Calculated properties

non-crystalline Ta2O5 with 4.7 surface OH per nm², reaction O-H* + O-Hf(NMe2)3* → (O)2Hf(NMe2)2* + HNMe2 (later ligand exchange; following O-H* + Hf(NMe2)4 → O-Hf(NMe2)3* + HNMe2; the grafted Hf is bonded to one O and one OH of the surface), 1.27 nm² cell | rev-vdW-DF2//r2SCAN+rVV10 (remark: not checked against measurements; one patch of a glass that a learned potential made; the initial surface has a lower form) | reaction energy (to the separated products) 0.61 eV | reaction energy (to the separated products, at the best site found) -0.28 eV | reaction energy (to the adsorbed products, before desorption) -1.00 eV
Ta-terminated rock-salt TaN(111) / C11b MoSi2(110) junction, listed from the bottom up, matched at 7:3 surface cells, strained by up to 2.6%, each crystal's close-packed rows turned from the last one's by 19° | PBEsol + Landauer transport (remark: the same calculation in r2SCAN missed its lab check on sharp joins of pure metals; an idealized interface; may not be converged; sensitive to the cell, as the crystal has few channels) | specific resistance 8.55 fΩ m² | mean electron reflection probability (incident from the lower TaN) 95.3 % | mean electron reflection probability (incident from the upper MoSi2) 37.8 % | Landauer conductance per area 0.07784 ×10¹⁵ S/m²
hydroxylated monoclinic HfO2(-111) surface (2.3 terminal OH/nm², 2.3 bridging OH/nm²), C atom (bonded to 2 C and Si) of intact adsorbed SiPh(OMe)3, coverage 0.76 per nm² | r2SCAN on r2SCAN+rVV10 geometries | Bader charge of C (ground state) -0.68 e | Bader charge of C (with the core hole, counting its charge) -1.47 e | adsorbate's gain of Bader electrons with the core hole (which overstates the charge transfer) 0.12
an isolated pair of neutral B and Ti atoms, lowest electronic state found, relative to the separate atoms | scalar-relativistic MP2 (remark: not checked against measurements) | interaction energy (0.35 Å apart) 724.2 eV | interaction energy (0.4 Å apart) 519.2 eV | interaction energy (0.45 Å apart) 385.2 eV | interaction energy (0.5 Å apart) 292.9 eV | interaction energy (0.6 Å apart) 172.8 eV | interaction energy (0.7 Å apart) 99.64 eV
Ge(100) slab with F surface coverage of 6.3 atoms per square nanometre, built from the bare p(2×2) surface with buckled dimers, reaction 1/2 F2(g) → F(surface), 1.28 nm² cell | HSE06//r2SCAN+rVV10 (remark: r2SCAN+rVV10 missed its lab check on metals) | mean reaction energy (from zero up to this coverage) -3.64 eV | mean reaction energy (from 4.7 per nm² up to this coverage) -3.57 eV
reaction Ru(cyclo[C(C(CH3)2)CHCHC(CH3)CHCH])* → Ru* + cyclo[C(C(CH3)2)CHCHC(CH3)CHCH]* on Ru(0001) | optB88-vdW//rev-vdW-DF2 (remark: the same calculation in rev-vdW-DF2 missed its lab check; the barrier may be too low, as DFT didn't follow the whole path) | activation barrier from the adsorbed reactant 0.38 eV
aqueous conversion of [TiO(C2H5NO2)(H2O)4]²⁺ (distorted octahedral, singlet, ligand bound by 1 carboxyl O, protonated at amine N) to [Ti(C2H5NO2)(OH)2(H2O)3]²⁺ (octahedral, singlet, ligand bound by 1 carboxyl O, protonated at amine N), balanced by liquid water; ligand, in any protonation state: glycinate | LC-ωPBE-D3(BJ)/SMD//B3LYP-D4 with no outer waters (remark: not checked against measurements) | standard Gibbs energy change at 25 °C -0.9 kJ/mol
bare Si(100) p(2×2) surface with tilted dimers, Co atom (bonded to 6 C, and to Si of the surface) of intact adsorbed CoCp(CO)2, coverage 0.85 per nm² | r2SCAN ΔSCF on r2SCAN+rVV10 geometries (remark: not checked against measurements; partly dissociated, with a bond stretched by over 18%; less sure, as electrons probably drifted into a level that the hole pulls down; less sure for a transition metal in a compound) | core-level Co 2p3/2 binding-energy shift (relative to Co bonded to 7 C in gaseous CoCp(CO)2) -0.33 eV | final-state (screening) part of the Co 2p3/2 shift (relative to Co bonded to 7 C in gaseous CoCp(CO)2) -2.06 eV
amorphous InGaZnO4, O atom (bonded to 2 In and 1 Ga; 3.58 Å from the defect) at interstitial H (charge -1; as a hydroxyl; nearest metals Ga at 2.5 Å, Ga at 2.7 Å, In at 2.8 Å, Ga at 3.2 Å and Zn at 3.2 Å) | r2SCAN (remark: such values missed their lab check; a learned potential made the glass; it may ionize in a larger cell; metals trap two of the electrons, and in HSE06 such forms are almost never as stable as charge +1; includes a lasting rearrangement of the glass) | quadrupole coupling C_Q of ¹⁷O 5.38 MHz | field-gradient asymmetry η 0.53
gaseous OBr2, name: oxygen dibromide | ωB97M-V//ωB97X-D3(BJ) | adiabatic ionization energy 10.11 eV
rhodium in place of an tantalum atom in amorphous Ta2N, mean over sites | r2SCAN (remark: not checked against measurements; a learned potential made the glass) | substitution energy (against bulk Rh and bulk Ta) 0.83 eV
cation-codoped polar orthorhombic Hf0.5Zr0.5O2 containing Sc (12.5% of cation sites) and Nb (12.5% of cation sites), stress-free, one quasi-random Hf12Zr12Sc4Nb4O64 cell, single domain, axis 1 the long one and 3 along the polarization as counted from fluorite | PBEsol (remark: not checked against measurements) | piezoelectric constant d33 -2.0 pm/V | piezoelectric constant d31 -4.3 pm/V | piezoelectric constant d32 -2.6 pm/V | piezoelectric constant d15 -4.4 pm/V | piezoelectric constant d24 9.1 pm/V | piezoelectric constant d33,f of a clamped film (along c) -4.07 pm/V
BN in No. 216, Na_B defect, with the pure elements as reservoirs | r2SCAN with HSE06 band edges (remark: not converged with the cell's size; not checked against measurements) | formation energy with Fermi level in mid gap 9.87 eV | most stable charge with Fermi level in mid gap -2 e
the gas-phase reaction TaH3 → TaH2 + H | PBE0-D3(BJ) (remark: spin-orbit coupling is treated only roughly) | Ta-H distance to the leaving ligand in the reactant 1.788 Å | total Wiberg-Mayer bond order to the leaving ligand 0.89 | relaxed force constant of the bond that breaks 192 N/m | Bader charge on the leaving ligand in the reactant -0.52 e | electronic dissociation energy to unrelaxed fragments 312 kJ/mol
Ge–Hf pair (neutral atoms, isolated), lowest electronic state found, relative to the separate atoms | scalar-relativistic CCSD(T) (remark: not checked against measurements; lacks spin-orbit coupling, which matters here; less sure, as one determinant describes the pair poorly) | interaction energy (1.6 Å apart) 10.99 eV | interaction energy (2 Å apart) -0.762 eV
TiTaN2 in I41/amd, Cu migration by the vacancy mechanism, an ordered alloy, on N's site, paired with a vacancy of N | PBEsol on r2SCAN geometries (remark: not checked against measurements) | solute-vacancy binding energy (positive if they attract) 0.66 eV
CdCl2-type Cl2Co in No. 166 | rev-vdW-DF2 (remark: not checked against measurements; open d shells are described poorly without a U) | harmonic free energy of formation at 200 °C (from solid Co and Cl2 gas at 1 bar) -0.453 eV/atom | harmonic free energy of formation at 300 °C (from solid Co and Cl2 gas at 1 bar) -0.404 eV/atom | harmonic free energy of formation at 400 °C (from solid Co and Cl2 gas at 1 bar) -0.356 eV/atom
electron-induced loss of a singly charged fluorine cation from gas-phase AlFI leaving neutral AlI and 2 free electrons | B2GP-PLYP-D3(BJ)//ωB97X-D3(BJ) (remark: not checked against measurements) | thermochemical threshold energy at 0 K 22.07 eV
zinc-blende AsGa in No. 216, Sn_As defect, charge -1, atom: Ga with 3 As at 2.46 Å and 1 Sn at 2.53 Å, 2.5 Å from the defect | PBEsol ΔSCF on r2SCAN geometries (remark: such values missed their lab check, which had only other elements; one k-point can split like atoms by about 0.3 eV) | core-level Ga 2p binding-energy shift (relative to the perfect crystal) -0.61 eV
the reaction CCHC* → CHC* + C* on Rh(111) | RPBE//rev-vdW-DF2 | activation barrier from the adsorbed reactant 1.18 eV
hydroxylated α-Al2O3(0001) surface with 15.3 bridging OH groups per nm², band of the bend of OH bonded to Mo (mixed with the Mo-O stretch of O bonded to Al and Mo; one mode per cell) at the reacting site after the step O-MoF5* + H2O → O-MoF4(OH)* + HF (earlier: MoF6 binds at O-H and loses F as HF), 1.4 nm² cell | PBEsol (remark: not checked against measurements; the product may have lower forms) | infrared intensity (per cell, field normal to the surface) 0.4 km/mol
monolayer MoS2, etch step F2(g) → 2 F (together on 1 S) (F2 breaking its F-F bond), 1.40 nm² cell | RPBE//r2SCAN+rVV10 (remark: not checked against measurements) | reaction energy (from the separated reactants to the product) -1.14 eV
amorphous In-Ga-Zn-O (In:Ga:Zn = 4:2:3), Ga atom (bonded to 5 O; 3.35 Å from the defect) at an O vacancy holding two H (charge +2; as one H on metal and a hydroxyl; the missing O was bonded to 2 In and 2 Ga; nearest metals Ga at 1.8 Å, Ga at 2.2 Å, In at 2.4 Å, In at 2.5 Å and Zn at 3.5 Å) | LAK on r2SCAN geometries (remark: such values missed their lab check; a learned potential made the glass) | quadrupole coupling C_Q of ⁷¹Ga -17.5 MHz
Ir(111)-(2×2) with 0.25 ML of O in fcc sites, C atom (bonded to O and Co, and to O of the surface) of intact adsorbed CoCp(CO)2, coverage 0.98 per nm² | RPBE ΔSCF on r2SCAN+rVV10 geometries (remark: not checked against measurements; partly dissociated, with a bond stretched by over 18%; at best metastable, as a reacted form is lower; a bond of the surface opens) | core-level C 1s binding-energy shift (relative to C bonded to O and Co in gaseous CoCp(CO)2, after adding the adsorbate-free surface's work function) -0.94 eV